Computed values

According to LDA, N(O) in rutile IrO2 (on 1 of 16 sublattice sites) (remark: doubtful: it includes the strain energy of another functional's geometry) has a substitutional energy of 1.48 eV. At the r²SCAN level, P substituting for C (site 1 of 4) in GeSi4C4Sn (space group P3m1) (1 in 12) (remark: doubtful: it includes the strain energy of another functional's geometry) shows a substitutional energy of 0.92 eV. According to rev-vdW-DF2, Sc(Mo) in TiMoTe4 (space group P-6m2) (on 1 of 4 sublattice sites) (remark: doubtful) has a substitutional energy of -0.69 eV. At the PBE level, O(N) (site 8 of 8) in GeSi5N8 (space group Pm) (on 1 of 16 sublattice sites) shows a substitutional energy of 0.82 eV.